First-principles data

We ran ωB97X-D3(BJ) on the product complex of the gas-phase abstraction RhF6 + SiH3 → RhF5 + SiH3F (triplet) and found that its Rh–F distance (bond broken in the reaction) is 2.11 Å, its MBO of the Rh–F bond that breaks in the reaction is 0.27, its Si–F separation for the bond created by the reaction is 1.68 Å and its silicon-fluorine bond order from Mayer analysis for the bond that the reaction forms is 0.76.